Crystal, Symmetry, Functional, Mean Ni-site bond distance (CN = 9) [angstrom]
monoclinic SnIn2Ni4Sb, "Pm, No. 6", r2SCAN meta-GGA, 2.676